trigonal Na₃BrI₂ (No. 164), +3% equibiaxial strain in (0001), other strain components zero by PBE0@PBE -> theoretical smallest direct gap 4.982 eV
rock-salt PbTe (No. 225) by B3LYP -> theoretical smallest direct gap 1.769 eV [lab value: smallest direct gap = 0.32 eV (rocksalt, 300 K, direct)]